Calculations on ZnInAsSe (Pmn21) (plane: (1 0 0), donors: 5, acceptors: 5, bias: 0.3, permittivity: 19.1) with HSE06 with spin-orbit coupling, on the junction's k-mesh yield a calculated bandgap of the junction crystal including SOC of 1.04 eV.
Calculations on BiSbS3 (Pnma) with HSE06 with spin-orbit coupling, on the junction's k-mesh yield a calculated bandgap of the junction crystal including SOC of 1.37 eV.
Calculations on cubic antiperovskite BiCa3N (donors: 5, acceptors: 5, bias: 0.3) with r²SCAN with spin-orbit coupling, on the junction's k-mesh yield a calculated bandgap of the junction crystal including SOC of 0.39 eV.
Calculations on In2S2Se (#109) with HSE06 with spin-orbit coupling, on the junction's k-mesh yield a calculated bandgap of the junction crystal including SOC of 2.64 eV.
With HSE06 with spin-orbit coupling, on the junction's k-mesh, we obtain for Cu3Mg2O6Sb (#167) a calculated bandgap of the junction crystal including SOC of 2.50 eV.
Calculations on SnS2 (I-42d) with HSE06 with spin-orbit coupling, on the junction's k-mesh yield a calculated bandgap of the junction crystal including SOC of 2.96 eV.
With HSE06 with spin-orbit coupling, on the junction's k-mesh, we obtain for BaS3 (Aea2) a calculated bandgap of the junction crystal including SOC of 2.11 eV.
With HSE06 with spin-orbit coupling, on the junction's k-mesh, we obtain for CsCu5Se3 (Pmma) a calculated bandgap of the junction crystal including SOC of 0.95 eV.